First-principles data

rev-vdW-DF2 run on Pd9NiSn2 [P4/mmm], Pb atom occupying a Sn lattice site, on 1 of 4 sublattice sites finished: N(E) within ~0.4 eV of E_F = 1.072 states/eV per atom, spin polarization P close to the Fermi level = -3.37 %
r2SCAN run on HfZr3Se6Te2 [P3m1], Br atom occupying a Se lattice site (site 2 of 6), on 1 of 18 sublattice sites finished: N(E) within ~0.4 eV of E_F = 0.243 states/eV per atom
r2SCAN+D3(BJ)-ATM run on LaRhGa3 [I4mm], neutral Ga antisite on the Rh site, periodic cell with 25 atoms finished: N(E) within ~0.4 eV of E_F = 0.462 states/eV per atom
SCAN run on Hf3Si2 [P4/mbm], Pd atom occupying a Si lattice site, 12.5% Pd-doped finished: N(E) within ~0.4 eV of E_F = 0.702 states/eV per atom
LDA (VWN) run on Ni3AlZn2Ga [C2/m] finished: N(E) within ~0.4 eV of E_F = 0.479 states/eV per atom
PBEsol run on Y2RhPt5 [Pbam], neutral Pt antisite on the Rh site, periodic cell with 32 atoms finished: N(E) within ~0.4 eV of E_F = 0.734 states/eV per atom
PBEsol run on TaVMn2Ir2Al2 [P-4m2], neutral Al antisite on the Mn site, periodic cell with 32 atoms finished: N(E) within ~0.4 eV of E_F = 0.617 states/eV per atom
MS-PBEl run on Ti3InS6 [P-3m1] finished: N(E) within ~0.4 eV of E_F = 0.355 states/eV per atom
HSE06 run on TiMo3Al12 [Cm] (remark: doubtful: the average over energy may be far from the value at the Fermi level itself, and can even change the other way) finished: N(E) within ~0.4 eV of E_F = 0.278 states/eV per atom
r2SCAN run on V3Ir4Al8 [Pm-3m], neutral Ir vacancy (14-fold site), periodic cell with 30 atoms (remark: doubtful: the run may have ended in a false, metastable or unconverged electronic or spin state) finished: N(E) within ~0.4 eV of E_F = 0.439 states/eV per atom, spin polarization P close to the Fermi level = 18.08 %, total magnetic moment per cell = 4.185 μ_B, largest single-site spin moment (m_max) = 0.810 μ_B
MS-PBEl run on Y8SiBi3Te4 [R-3m], neutral Te vacancy (site 2 of 2), periodic cell with 32 atoms finished: N(E) within ~0.4 eV of E_F = 0.378 states/eV per atom
PBEsol run on TiNiCo6 [Fm-3m] finished: N(E) within ~0.4 eV of E_F = 1.110 states/eV per atom, spin polarization P close to the Fermi level = -53.83 %, Hill-averaged shear modulus G_H = 92.96 GPa, polycrystalline Young's modulus (Hill) = 244.5 GPa, largest single-site spin moment (m_max) = 1.430 μ_B, mixing energy relative to TiCo3 and NiCo3 in the Pm-3m structure = 58.90 meV per atom